When tetragonal Sr2ZrTiO6 (strontium zirconium titanium oxide) [#123] is calculated with LDA, the calculated band gap is 1.77 eV.
We ran HSE06@PBE on monoclinic Pb2Si3C5 [#5] and found that its calculated band gap is 2.47 eV.